Crystal, Space group, System, Theory, Remark, Result
the reaction Ru(EtCp)* + H* → Ru* + EtCpH* on Ru/Si-terminated CsCl-type RuSi(110), -, EtCpH: 1-ethylcyclopentadiene, RPBE//rev-vdW-DF2, "the saddle has no imaginary mode on a rigid slab; close to its periodic image, so may depend on the cell's size; the saddle is only one stage's, and another may be higher; the barrier may be too low, as DFT didn't follow the whole path; DFT didn't follow the whole path", activation barrier from reactants adsorbed at infinite separation 3.17 eV
gas-phase dissociative electron attachment e⁻ + Ga(allyl) → Ga⁻ + allyl, -, -, r2SCAN-D4//ωB97X-D3(BJ), not checked against measurements; an atom's spin-orbit lowering may be too small, thermochemical threshold at 0 K 1.76 eV
zinc-blende InP, -, "O_P–P_In pair, minimum-energy configuration at every charge state", DFT-HSE06, -, "change in formation energy per unit tensile biaxial strain in the (001) plane for charge state +3 with the Fermi level at the valence band maximum -17 meV/%; strain sensitivity of the defect formation energy under [110] uniaxial tensile stress, signed minimum over orientations (q = +3, Fermi level at VBM) -32 meV/%; maximum strain derivative of the defect formation energy over orientations, uniaxial tension along [110], charge state +3, Fermi level at the VBM 15 meV/%"
"amorphous Si₃N₄, surface groups: 4.3 NH₂/nm² + 4.3 NH/nm²", -, "full inhibitor layer of 1,2-ethanedithiol (bound by ethanedithiol + NH2* → C2H5S2* + NH3), 3.4 molecules per nm² in a 1.16 nm² surface cell", r2SCAN+rVV10, one patch of a glass that a learned potential made; the slab has a lower form; this layer may not form, average sulfur–silicon distance for the bonds that attach the adsorbate to the surface 2.16 Å; mean Q_Bader of a molecule's largest adsorbed fragment -0.71 e; change in the cell's dipole moment from the uninhibited surface (positive if its positive end points outward) -0.93 e Å
alpha-quartz SiO₂, -, "Nᵢ, total magnetic moment 1 μB for q = 0 and 0 μB for q = -1", HISS + one-dimensional multiphonon theory with HSE06 coupling, "depends on where the coupling is taken; such values missed their lab check badly, and real capture can be far faster", "σn (direct multiphonon, 300 K, q = 0) 3.7e-18 cm²"
SiClCH₂CHCH₂(ads) → SiCH₂CHCH₂(ads) + Cl(ads) on Si-terminated IrSi(011) (axes b < a < c), -, -, harmonic transition-state theory on r2SCAN+rVV10//rev-vdW-DF2, the same calculation in rev-vdW-DF2 missed its lab check on barriers; the saddle has no imaginary mode on a rigid slab, "log10 k_fwd (s⁻¹) at 200 °C 7.4; log10 k_fwd (s⁻¹) at 300 °C 8.3; log10 k_fwd (s⁻¹) at 400 °C 8.9; log₁₀(k_−1/s⁻¹), reverse step, per site with θ = 1 for each reacting adsorbate, T = 300 °C 9.4"
reaction AlH3(N(CH3)3)* → AlH2(N(CH3)3)* + H* on Ir(111) precovered with 11.6 Al per nm², -, 1.03 nm² surface supercell, optB88-vdW//rev-vdW-DF2, "the same calculation in rev-vdW-DF2 missed its lab check on clean surfaces' barriers; the surface itself rearranges; an adsorbed state may be short-lived; the search may have missed a lower arrangement of the layer; no saddle, as the path falls straight to the products; the top lies below the separated reactants or products", "barrier along the proposed path, relative to the adsorbed reactant -0.03 eV"
gas-phase dissociative ionization e⁻ + c-C5HF7 → C5F7 (SMILES FC1=[C]C(F)(F)C(F)(F)C1(F)F) + H⁺ + 2 e⁻, -, "parent molecule: 1,3,3,4,4,5,5-heptafluorocyclopentene", ωB97M-V//ωB97X-D3(BJ), -, thermochemical threshold at 0 K 18.59 eV
"Sb6 supported on H-capped Si(111), with a single H atom per top-layer Si atom", -, "most stable cluster geometry obtained, surface reaction not included", HSE06+D3(BJ)//r2SCAN+rVV10, the same calculation in r2SCAN+rVV10 missed its lab check; rests on an intact structure that is metastable against reacting with the surface, "average adatom–adatom binding energy per atom of the cluster, isolated-adatom reference (positive = attractive) 2.16 eV; binding energy per atom relative to free atoms (positive = bound) 2.45 eV; dissociation energy into adsorbed 4-atom and 2-atom clusters 1.67 eV"
gaseous c-Si5H10, -, name: cyclopentasilane, r2SCAN-D4//ωB97X-D3(BJ), not checked against measurements, anion VDE 0.79 eV
zinc-blende ZnSe, F4̄3m, Sn_Se, DFT-r2SCAN, -, "shortest Sn–Se separation, defect charge +4 2.76 Å; Sn off-site displacement, q = +4 1.69 Å; shortest Sn–Zn separation, defect charge -1 2.46 Å; Sn off-site displacement, q = -1 0.05 Å"
melt-quenched amorphous InGaZnO₄ (quench rate 270 K/ps), -, "Ga atom (with a share of the trapped electrons; neighbours O at 1.86, 1.91 and 2.17 Å; nearest metal Ga at 2.53 Å; 2.53 Å from the defect) at interstitial H (charge -1; as a hydroxyl; nearest metals Zn at 2.4 Å, Zn at 2.5 Å, Ga at 2.5 Å, Zn at 2.9 Å and Zn at 3.1 Å)", DFT-r2SCAN, "not checked against measurements; a learned potential made the glass; metals trap two of the electrons, and in HSE06 such forms are almost never as stable as charge +1; without the cell's charged background, about 0.2 eV higher per unit of positive charge; with the core hole its sign may differ", "ΔEB(Ga 1s, initial state) with respect to the pristine-film Ga average 0.09 eV; initial-state ΔBE(Ga 1s) vs. the same atom without the defect 0.34 eV"